DFT results

UIr2 in Fd-3m, Y substituting for U, 1 in 8 by HSE06 (remark: doubtful) => total magnetic moment per cell 15.19 μ_B
Rh3Sn in Pm-3m by rev-vdW-DF2 => DOS within ~0.2 eV of E_F 1.076 states/eV per atom, mean carrier speed at the Fermi energy 3.177 10⁵ m/s
FeCo5(110) surface in P4/mmm, film 5.2 angstroms in thickness by HSE06 (remark: doubtful: the cells may be in different spin or electronic states, so their differences needn't come from the stated change) => DOS within ~0.2 eV of E_F 0.288 states/eV per atom, degree of spin polarisation around E_F -17.13 %, maximum local spin moment 3.343 μ_B
TiGeN2O(010) surface in Cc, film 12.0 angstroms in thickness by HISS => calculated band gap E_g 3.79 eV
In3Al2P4As(010) surface in Imm2, film 8.1 angstroms in thickness by HSE06 => calculated band gap E_g 1.72 eV
Y2Ni2AlGa3 in Cm by MACE-MPA-0 (machine-learned potential) => volume per atom 17.5 Å^3/atom
TaCo2Ni in I-4m2, (100) surface, 7.2 Å film by HSE06 (remark: doubtful: the cells may be in different spin or electronic states, so their differences needn't come from the stated change) => work function φ 4.41 eV
Ga2BAs2Sb in Imm2 by PBEsol => electron band mass 0.16 m_0
In2Al2As3Sb in P3m1, substitutional germanium on the antimony site, substituted fraction x = 1/4 by PBEsol => ΔE_sub 0.68 eV
Ru6CoAg in P4/mmm, substitutional gold on the silver site, substituted fraction x = 1/4 by optB86b-vdW (remark: doubtful: it includes the strain energy of another functional's geometry) => ΔE_sub -0.73 eV
Zr3Nb2TaGe4 in P2/m by SevenNet-l3i5 (machine-learned potential) => bulk elastic modulus 150 GPa
Pt2NiCu5 in Pbam, neutral nickel antisite on the copper site (site 3 of 3), 32-atom simulation cell by PBEsol => DOS within ~0.4 eV of E_F 0.896 states/eV per atom
HfZrSe3Te in Pm, neutral selenium antisite on the tellurium site (next to 1 Hf and 2 Zr), 24-atom supercell, elemental reference states by rVV10 => formation energy E_f -0.71 eV
Li2Ba2SbBi in P-6m2 by LDA => m_h* (harmonic average over directions) 0.181 m_0
Li4BaAs2(10-11) surface in R-3m, film 11.4 angstroms in thickness by LAK => ionisation energy 3.28 eV
AgBr3 in R-3m, (11-20) surface, 8.4 Å film by SCAN+rVV10 (remark: doubtful: it includes the strain energy of another functional's geometry) => surface energy per unit area 0.15 J/m²